Computed values

Crystal, Space group, Case, Functional, Remark, Result
low-density a-InGaZnO₄ model with ρ = 4.75 g·cm⁻³, -, "Zn atom (bonded to 4 O; 2.68 Å from the defect) at an O vacancy holding two H (charge +2; as one H on metal and a hydroxyl; the missing O was bonded to 2 In and 1 Zn; nearest metals In at 2.0 Å, Zn at 2.5 Å, Zn at 2.8 Å, Zn at 3.7 Å and Ga at 4.0 Å)", LAK on r²SCAN geometries, such values missed their lab check; a learned potential made the glass; includes a lasting rearrangement of the glass, quadrupole coupling C_Q of ⁶⁷Zn 28.2 MHz
"free-standing defect-free graphene with one Ag adatom, at 6% biaxial tensile strain", -, at the relaxed adatom position, r²SCAN+rVV10, this method missed its lab check, distance from the sheet's mid-plane 2.46 Å
gas-phase dissociative electron attachment e⁻ + BCl2(OPh) → BCl2 + OPh⁻, -, -, ωB97M-V//ωB97X-D3(BJ), not checked against measurements, thermochemical threshold energy at 0 K 2.80 eV
3C-SiC, "F4̄3m, no. 216", "Zr_{C}, BTE-RTA, T = 300 K, n_def = 1 × 10^20 cm^-3, charge q = +2, Zr relaxed into a vacancy–Zr_i-like complex, phonon–electron scattering omitted", PBEsol (partly with r²SCAN force constants) + T-matrix and Boltzmann transport, "the same calculation in r2SCAN missed its lab check on dopants that give free carriers; the defect's scattering is probably a little low; may not be converged in the phonon mesh; from a small supercell, whose images affect the defect strongly", phonon frequency (below which 50% of the heat is carried) 1.8 THz; phonon mean free path (below which 50% of the heat is carried) 2800 nm
the reaction NH3* + I* → NH2* + HI* on Al-terminated Al3Ta(110), -, -, rev-vdW-DF2, this method missed its lab check; a lower minimum lies just before the saddle, activation barrier from the separately adsorbed reactants 1.42 eV
MoI₄(a) + Si(a) → MoI₃(a) + SiI(a) on Mo₅Si₃(110) (Si-terminated), -, -, RPBE//rev-vdW-DF2, this method puts whole depositions too far uphill, reaction energy (each species adsorbed separately) -1.92 eV
dissociation of adsorbed CH₂CHCC into adsorbed CHCHCC and H on the Al/Ir-terminated IrAl(110) surface, -, -, harmonic transition-state theory on r²SCAN+rVV10//rev-vdW-DF2, the same calculation in rev-vdW-DF2 missed its lab check on barriers, "log10 of the forward rate constant in s⁻¹ (200 °C) 10.4; log10 of the forward rate constant in s⁻¹ (300 °C) 10.9; log10 of the forward rate constant in s⁻¹ (400 °C) 11.3; log10 of the backward rate constant in s⁻¹ (300 °C, per site at unit coverages) 5.6"
insertion channel of the gas-phase SiH₂ + WOCl₄ reaction leading to WO(SiH₂Cl)Cl₃, -, -, PW6B95-D3(BJ)//ωB97X-D3(BJ), the same calculation in ωB97M-V missed its lab check on transition metals' reaction enthalpies, reaction enthalpy at 298 K -255.9 kJ/mol
"w-ZnO with 50% Mg on the cation sublattice, ordered as complete columns parallel to c", -, "variable-cell relaxation to zero stress, Zn₂₄Mg₂₄O₄₈ supercell", HSE06, not checked against measurements, static permittivity perpendicular to c (at fixed strain) 6.57; static permittivity along c (at fixed strain) 7.57
clean monoclinic HfO₂(001) surface, -, "etch step *OH + *OH → *O + H2O(g) (H2O forming from OH and a neighbouring OH; once the site has reacted with 2 HBr), simulation cell with a 1.06 nm² cross-section parallel to the surface", transition-state theory on r²SCAN+rVV10, "not checked against measurements; the initial surface may have a lower form; the products lie above the transition state; the surface is metastable, as it has a lower form", log10 of the rate constant of crossing the barrier in s⁻¹ (25 °C) -9.4; log10 of the rate constant of crossing the barrier in s⁻¹ (250 °C) 0.2; log10 of the rate constant of crossing the barrier in s⁻¹ (600 °C) 5.3
TiN(001)/m-HfO₂(010)/TiN(001) (+7.5 O/nm²), -, O atom (bonded to 4 Hf at 2.06 to 2.38 Å; 4.5 Å into the monoclinic HfO2(010) from the electrode's outer plane) in a stack, LAK ΔSCF on r²SCAN geometries, atoms' shifts narrowly missed their lab check; one small model of the interface; the shift's zero is unsure by a few tenths of an eV, core-level O 1s binding-energy shift (relative to the mean line 3 to 5.5 Å from the metal in the monoclinic HfO2(010)) 0.24 eV
"Si(100)-(2×1):H,NH₂ with one of each on every dimer and all NH₂ along the same edge of the row", -, surface Si atom (bonded to 4 Si; 2.9 Å below the surface's top heavy atom; one of 8 alike), PBEsol ΔSCF on r²SCAN+rVV10 geometries, -, "core-level Si 2p3/2 binding energy (from the vacuum level, calibrated to one measured line) 103.26 eV; core-level Si 2p3/2 binding-energy shift (relative to the substrate's own line) -0.12 eV"
dissociation of SiHI* into SiI* and H* on Si-terminated hexagonal MoSi₂(101̄1), -, -, harmonic transition-state theory on RPBE//rev-vdW-DF2, the surface itself rearranges; no saddle was found on the path, log10 of the forward rate constant in s⁻¹ (200 °C) 13.0; log10 of the forward rate constant in s⁻¹ (300 °C) 13.1; log10 of the forward rate constant in s⁻¹ (400 °C) 13.1
"TiN(111), with a full layer of O in the places of the next N, and H on one O in three", -, "C atom (bonded to 3 H and N; one of 2 alike) of intact adsorbed HNMe2, coverage 1.08 per nm²", r²SCAN on r²SCAN+rVV10 geometries, "an idealized termination; at best metastable, as a reacted form is lower", Bader charge of C (ground state) 0.28 e
amorphous In-Ga-Zn oxide (In:Ga:Zn = 10:1:1), -, "O atom (bonded to 3 In and 1 Zn; 3.54 Å from the defect) at interstitial H (charge +1; as a hydroxyl; nearest metals In at 2.5 Å, In at 2.7 Å, Ga at 2.7 Å, In at 2.8 Å and In at 2.9 Å)", r²SCAN, "not checked against measurements; a learned potential made the glass; includes a lasting rearrangement of the glass; without the cell's charged background, about 0.2 eV higher per unit of positive charge; with the core hole its sign may differ", initial-state O 1s binding-energy shift (relative to its element's mean in the defect-free film) -0.17 eV; initial-state O 1s binding-energy shift (relative to the same atom without the defect) 0.17 eV
cubic Pt, "Fm3̄m, no. 225", "freestanding 2.94-nm-thick (100)-oriented thin film, 15 monolayers, 300 K, transport along [001]", GGA-PBEsol, not checked against measurements, ballistic conductance per width 65.2 G₀/nm; ballistic conductance per cross-sectional area 1.72 ×10¹⁵ S/m²; ratio to the bulk's ballistic conductance per area 0.786; ratio to the bulk's conductivity (at the same constant relaxation time) 0.613